Calculated properties

the gas-phase dissociation SiCpH2⁺ → SiCpH⁺ + H / ωB97M-V//ωB97X-D3(BJ) (remark: not checked against measurements) / dissociation energy at 0 K 3.47 eV